First-principles data

Calculations on Pt$_5$Rh in P4/mmm (spin polarization neglected) with r2SCAN meta-GGA yield an elastic shear modulus of 69.6 GPa and a Young modulus of 193 GPa.
With r2SCAN meta-GGA, we obtain for Pd$_3$Si in Pm$\bar{3}$m an average volume per atom of 14.2 Å³/atom.
Calculations on Ag$_4$Sb$_2$Sr in R$\bar{3}$m with r2SCAN meta-GGA yield an enthalpy of formation of -0.36 eV/atom.
Calculations on layered Li$_2$MnO$_3$ in C2/m with r²SCAN+U yield a ρ$_{calc}$ of 3.93 g/cc and an energy above the convex hull of competing phases of -82 meV per atom. When Li2MnO3 (C2/m) is measured, the density is 3.9 g/cm³ (monoclinic).
With r2SCAN meta-GGA, we obtain for Hf$_3$In$_3$Ir$_2$ in P$\bar{6}$2m an elastic shear modulus of 65 GPa and a Young modulus of 169 GPa.
Calculations on Cu$_2$P$_2$Zr in P$\bar{3}$m1 with r2SCAN meta-GGA yield an average volume per atom of 15.4 Å³/atom.
Calculations on Ni$_4$Zn in I4/m with r2SCAN meta-GGA yield a B$_0$ of 196 GPa.
With r2SCAN meta-GGA, we obtain for Y2Ru in Pnma an average volume per atom of 24.1 Å³/atom.
Calculations on Mn$_4$Sc$_4$Si$_7$ in I4/mmm with r2SCAN meta-GGA yield an elastic shear modulus of 86.6 GPa and a Young modulus of 204 GPa.
With HSE06 hybrid DFT, we obtain for Cl$_6$Li$_2$Sn in P$\bar{3}$1m a theoretical direct band gap of 3.50 eV.
Calculations on CoGe$_4$Mn$_3$ in R3 with r2SCAN meta-GGA yield an average volume per atom of 13.5 Å³/atom.
With r2SCAN meta-GGA, we obtain for the (10$\bar{1}$0) surface plane of wadeite-type HfK$_2$O$_9$Si$_3$ an ionization energy of 6.55 eV.